Compound  Space group  Case  Functional  Result
Ag5Pt4  I4/mmm  neutral Pt_Ag center (next to 6 Ag and 6 Pt), simulation box of 27 atoms  r²SCAN  mean outward relaxation of the nearest neighbours around the defect -0.011 Å; largest displacement of a host atom 0.034 Å
(100) K4H3F surface  I4/mmm  8.2 Å thick layer  HSE06  E_surf 0.1 J/m²
ordered ZrS1.5Se0.5  C2/m  atomically thin sheet, N = 2 layers  rVV10  cleaving energy 0.4 J/m²
(110) AgPd4 surface  Immm  9.0 Å thick layer  PET-OMAD-S (machine-learned potential)  E_surf 1.4 J/m²